First-principles data

Sr2FeRhO6 (Fm-3m) by r2SCAN+U → λ_dip (reflectance) 490 nm, reflectance R(λ_dip) 15 %
PON (P32) by r2SCAN → ⟨V_Bader⟩(P) 3.0 Å^3, ⟨V_Bader⟩(O) 13.6 Å^3, ⟨V_Bader⟩(N) 16.9 Å^3